* Ti$_3$TaSi$_2$Ge$_2$ (Pmm2), Mo replacing Ta (Mo$_\text{Ta}$), on 1 of 4 sublattice sites: r2SCAN+SOC N(E) within ~0.4 eV of E$_F$ 0.523 states/eV per atom